Task: estimate the r2SCAN meta-GGA result for Pd2InSn2 (space group Pmmn).
Answer: absorption of a small sphere in water (400 to 700 nm) 16 μm²/μm³ and absorption of a small sphere in water (700 to 1350 nm) 4.2 μm²/μm³

Task: estimate the r2SCAN meta-GGA result for Al₃MoZr₂ (space group R3̄m).
Answer: magnetic moment 0.1 μB per atom

Task: estimate the r2SCAN+rVV10 result for C₂₄H₁₄ (space group P2₁/c).
Answer: hole mass (along b) 1.7 m_e and hole mass (at 15° from a) 21 m_e

Q: What does r2SCAN meta-GGA give for Ag₂LaPd (space group Cmcm)?
A: The elastic constant (C11) is 116 GPa, the elastic constant (C12) is 66.2 GPa, the elastic constant (C13) is 83.5 GPa, the elastic constant (C22) is 139 GPa, the elastic constant (C23) is 66.6 GPa and the elastic constant (C33) is 97.4 GPa.

Task: estimate the r2SCAN meta-GGA result for CeLiSe₄U₂ (space group P2/m).
Answer: states at Fermi level with spin-orbit coupling 0.49 per eV per atom

Task: estimate the r2SCAN+rVV10 shifted to the HSE06 gap result for AuSeO3 (space group P-1).
Answer: refractive index at 589 nm (at 30° from c) 2.22, refractive index at 589 nm (at 52° from b) 2.52 and refractive index at 589 nm (at 32° from a) 2.69

Q: What does r2SCAN meta-GGA give for Nd₂RhSi₃ (space group P6/mmm)?
A: The unscreened plasma energy of free electrons is 3.09 eV, the lowest plasmon is 15.04 eV, the sunlight absorbed by an opaque piece is 50 %, the daylight through a 10 nm film is 30 %, the width of hyperbolic range is 0.00 eV and the mean interband ε2 from 800 to 2500 nm is 23.

Q: What does r2SCAN meta-GGA give for LiMg4Os2H13 (space group P63/mmc)?
A: The field gradient Vzz (Li) is -0.27 ×10²¹ V/m², the field gradient's asymmetry (Li) is 0.00, the quadrupole coupling size (Li) is 0.257 MHz and the highest NQR line (Li) is 0.128 MHz.

Q: What does r2SCAN meta-GGA give for Sc3PtN (space group Pnma)?
A: The interband ε2 (3 eV) is 9.8 and the interband ε2 (5 eV) is 8.5.

Task: estimate the r2SCAN+U result for Br₂Ce₂Cl₃ (space group C2/m).
Answer: volume 27 Å³ per atom

Task: estimate the r2SCAN+rVV10 shifted to the HSE06 gap result for Br₄CuKRb (space group P2₁/m).
Answer: refractive index at long wavelengths 2.00, electronic permittivity 4.01, refractive index at 589 nm 2.31, birefringence at long wavelengths 0.555, birefringence at 589 nm 1.270 and onset of direct absorption at 1 per μm 1.85 eV

Task: estimate the r2SCAN shifted to the HSE06 gap result for O₂Rb₂SSn (space group Cmcm).
Answer: refractive index at long wavelengths 1.85, electronic permittivity 3.41, refractive index at 589 nm 1.89, birefringence at long wavelengths 0.075, birefringence at 589 nm 0.090 and Abbe number 25

Q: What does r2SCAN meta-GGA give for Rh₅Sc₆ (space group Immm)?
A: The width of hyperbolic range is 0.00 eV and the mean interband ε2 from 800 to 2500 nm is 45.

Task: estimate the r2SCAN meta-GGA result for Ti3Cu4In (space group P4/mmm).
Answer: formation energy -0.1 eV per atom

Task: estimate the r2SCAN meta-GGA result for Ge₂LaMgPt₂ (space group P3̄m1).
Answer: reflectance (450 nm) 41 %, reflectance (550 nm) 41 %, reflectance (633 nm) 44 % and reflectance (650 nm) 46 %

Task: estimate the r2SCAN shifted to the HSE06 gap result for RbEuZrF7 (space group Cmcm).
Answer: refractive index at long wavelengths 1.56, electronic permittivity 2.42, refractive index at 589 nm 1.69, birefringence at long wavelengths 0.128, birefringence at 589 nm 0.320 and onset of direct absorption at 1 per μm 2.53 eV

Q: What does r2SCAN meta-GGA give for GaNNiSc (space group P4/nmm)?
A: The field gradient Vzz (N) is 0.79 ×10²¹ V/m², the field gradient's asymmetry (N) is 0.00, the quadrupole coupling size (N) is 0.389 MHz and the highest NQR line (N) is 0.292 MHz.

Q: What does r2SCAN+rVV10 give for C₁₀H₁₀N₈Ni (space group P1̄)?
A: The magnetic moment is 0.0 μB per atom.

Q: What does r2SCAN+rVV10 give for C₁₄H₁₄F₃NO₃ (space group P1̄)?
A: The field gradient Vzz (N) is 2.82 ×10²¹ V/m², the field gradient's asymmetry (N) is 0.45, the quadrupole coupling size (N) is 1.39 MHz and the highest NQR line (N) is 1.20 MHz.

Q: What does r2SCAN meta-GGA give for InLa₂Ni₂Pd₅ (space group P4/mbm)?
A: The volume is 18 Å³ per atom.

Task: estimate the HSE06 hybrid DFT result for Br₆Cs₂K₃Tl (space group C2/m).
Answer: calculated least direct gap 4.84 eV, calculated band gap with spin-orbit coupling 4.48 eV and calculated least direct gap with spin-orbit coupling 4.48 eV

Q: What does r2SCAN meta-GGA give for La₅Pd (space group Cmmm)?
A: The interband ε2 (3 eV) is 8.3 and the interband ε2 (5 eV) is 4.7.

Task: estimate the r2SCAN meta-GGA result for Au₃Ba₄In (space group Pmm2).
Answer: interband ε2 (3 eV) 4.8 and interband ε2 (5 eV) 5.6

Task: estimate the r2SCAN+rVV10 result for As₂Rb₂SSe₃ (space group P1).
Answer: electron density of states mass 2.1 m_e, effective density of conduction states at 300 K 7.5e+19 per cm³, distance to the next conduction band 0.44 eV, hole mass 2.9 m_e, hole density of states mass 6.0 m_e and effective density of valence states at 300 K 3.7e+20 per cm³

Q: What does r2SCAN meta-GGA give for GeTi₂ (space group P6₃/mmc)?
A: The sunlight absorbed by an opaque piece is 43 %, the daylight through a 10 nm film is 23 %, the width of hyperbolic range is 0.00 eV and the mean interband ε2 from 800 to 2500 nm is 48.

Task: estimate the r2SCAN meta-GGA result for Sc₂Sn₃Zn₃ (space group Pmmm).
Answer: field gradient Vzz (Sc) -0.25 ×10²¹ V/m², field gradient's asymmetry (Sc) 0.66, quadrupole coupling size (Sc) 1.33 MHz and highest NQR line (Sc) 0.272 MHz

Q: What does r2SCAN+rVV10 give for C10H10CoI (space group Cmcm)?
A: The bulk modulus is 11 GPa.

Task: estimate the r2SCAN+U result for BMn₃O₅ (space group Pbam).
Answer: electrons per atom (filled shells, Mn 3d) 5.1, band centre from the valence band top (filled shells, Mn 3d) -3.19 eV, electrons per atom (filled shells, B 2p) 1.0, band centre from the valence band top (filled shells, B 2p) -6.00 eV, electrons per atom (filled shells, O 2p) 5.1 and band centre from the valence band top (filled shells, O 2p) -4.42 eV

Q: What does r2SCAN meta-GGA give for Ga₈PdSc₂ (space group P4/mmm)?
A: The absorption of a small sphere in water (400 to 700 nm) is 11 μm²/μm³ and the absorption of a small sphere in water (700 to 1350 nm) is 4.0 μm²/μm³.

Task: estimate the r2SCAN meta-GGA result for MgZrRh (space group Pnma).
Answer: plasma frequency 3.68 eV, rms Fermi velocity 4.01 ×10⁵ m/s, resistivity times mean free path 15.1 ×10⁻¹⁶ Ω m², lowest plasma frequency 3.17 eV, highest plasma frequency 3.97 eV and resistivity times mean free path along best axis 13.3 ×10⁻¹⁶ Ω m²

Task: estimate the r2SCAN meta-GGA result for PbP6N12H4 (space group Fmm2).
Answer: nearest neighbours (N–H) 1.02 Å, nearest neighbours (P–N) 1.59 Å and nearest neighbours (Pb–N) 2.67 Å

Task: estimate the r2SCAN+rVV10 result for C₁₂H₂₅NO₁₃ (space group P1).
Answer: energy above hull 193 meV/atom, cohesive energy 4.40 eV/atom and density 1.66 g/cm³